formula	functional	result
protonolysis reaction ScCl₃(g) + CH₃SH(g) → Sc(CH₃S)Cl₂(g) + HCl(g)	ωB97X-D3(BJ)	Sc-Cl distance (reacting bond in the first reactant) 2.27 Å; Sc-Cl Mayer bond order (reacting bond in the first reactant) 1.09; Hirshfeld charge on the Sc in the first reactant 0.70 e; H-S distance (reacting bond in the second reactant) 1.34 Å; H-S Mayer bond order (reacting bond in the second reactant) 0.98
the gas-phase abstraction ScCp2Cl + SiCl3 → ScCp2 + SiCl4	ωB97X-D3(BJ)	Sc-Cl distance (reacting bond in the first reactant) 2.37 Å; Sc-Cl Mayer bond order (reacting bond in the first reactant) 1.00; Hirshfeld charge on the Sc in the first reactant 0.44 e
protonolysis reaction ScCl₃(g) + PH₃(g) → Sc(PH₂)Cl₂(g) + HCl(g)	ωB97X-D3(BJ)	Sc-Cl distance (reacting bond in the first reactant) 2.27 Å; Sc-Cl Mayer bond order (reacting bond in the first reactant) 1.09; Hirshfeld charge on the Sc in the first reactant 0.70 e; H-P distance (reacting bond in the second reactant) 1.42 Å; H-P Mayer bond order (reacting bond in the second reactant) 0.98